Simulation summary

When InGaTe2 (I4/mcm) (at 4 GPa, started as P4/ncc) is calculated with SevenNet-l3i5 (machine-learned potential), the relative enthalpy ΔH vs. the I222 polymorph is -49.27 meV per atom.